When the (001) surface of Ca3Au4Ge2 (C2/m) (15.9 Å film) is calculated with SOGGA, the computed band gap is 0.00 eV.